At the r²SCAN with half a core hole level, an O atom (neighbours Zn at 2.02 Å (which has 5 O), In at 2.12 Å (6 O), In at 2.12 Å (5 O), In at 2.33 Å (6 O)) in amorphous indium gallium zinc oxide with an atomic ratio of In:Ga:Zn = 10:1:1 (defect-free, quenched sample 5, 1 eV broadening, energy scale calibrated to ZnO's measured peak) (remark: such values missed their lab check; a learned potential made the glass) shows an O K-edge XANES onset energy at σ = 0.25 Mb of 531.43 eV, an O K-edge XAS centroid (528–548 eV) of 538.52 eV, an O K-edge XANES peak energy (peak 1 of 2) of 533.0 eV and a photon energy of O K-edge absorption peak 2 of 2 of 537.8 eV.
At the RPBE + transition-state theory with a kT/h prefactor level, a vacant O site near the interface of orthorhombic-phase HfO2(100) on amorphous SiO2 (5.0 Å into the amorphous SiO2 from interface 1, total charge 0, reaction: Si-Si + a free H atom → Si• + H-Si, or a bridge of H) (remark: one path at one site in one model; an end point may not be fully relaxed; may include a change elsewhere in the stack; not checked against measurements) shows a base-10 logarithm of the reverse rate constant (s⁻¹) including zero-point energy at 125 °C of -2.3 and a base-10 logarithm of the reverse rate constant (s⁻¹) including zero-point energy at 400 °C of 4.1.